Within r2SCAN meta-GGA, Pt3CuAl6(11-20) [#156] (4.2 Å film) is found to have an E_surf of 1.50 J/m2. Within GGA-PBEsol, the (100) surface of TiPtAuCu [I-4m2] (5.8 Å film) is found to have an E_surf of 2.10 J/m2. Within GGA-PBEsol, wurtzite-stannite Ag2ZnSiS4(010) (13.8 Å film) is found to have an E_surf of 0.25 J/m2. The (100) surface of Ag5Zn2Ga4 [C2/m] (9.2 Å film) was studied in HSE06 hybrid DFT (remark: doubtful: it includes the strain energy of another functional's geometry), where its E_surf equals 0.99 J/m2. Fe5Ga(100) [#12] (3.4 Å film) was studied in r2SCAN meta-GGA, where its E_surf equals 2.42 J/m2. Within PET-OMat-S (machine-learned potential), Cs2PdI2Cl4(100) [#139] (16.1 Å film) is found to have an E_surf of 0.08 J/m2. Within GGA-PBEsol, In2AlN3(10-10) [#164] (5.4 Å film) is found to have an E_surf of 2.08 J/m2. The (010) surface of In5Se [Cm] (5.8 Å film) was studied in SOGGA (remark: doubtful: it includes the strain energy of another functional's geometry), where its E_surf equals 0.45 J/m2. The (11-20) surface of Zn5SSe3Te [R3m] (8.0 Å film) was studied in GAM (remark: doubtful: it includes the strain energy of another functional's geometry), where its E_surf equals 0.21 J/m2. Within DFT-LDA, the (10-10) surface of Sc2InN [P63/mmc] (8.4 Å film) (remark: doubtful: it includes the strain energy of another functional's geometry) is found to have an E_surf of 2.00 J/m2. SrPtPdO6(11-20) [#149] (5.2 Å film) was studied in r2SCAN+rVV10, where its E_surf equals 1.36 J/m2. Within r2SCAN meta-GGA, the (110) surface of VMnFeCo [F-43m] (8.0 Å film) (remark: doubtful) is found to have an E_surf of 2.48 J/m2.